DFT results

Calculations on an O atom (bonded to 2 In, 1 Ga and 1 Zn; 3.02 Å from the defect) at an O vacancy holding one H (charge +1; as H on metal; the missing O was bonded to 2 In and 1 Ga; nearest metals Ga at 1.9 Å, In at 2.0 Å, In at 2.4 Å, Ga at 3.3 Å and Zn at 3.4 Å) in amorphous InGaZnO4 quenched at 3 K/ps with LAK on r²SCAN geometries (remark: such values missed their lab check; a learned potential made the glass) yield an oxygen-17 quadrupolar coupling C_Q of -2.50 MHz.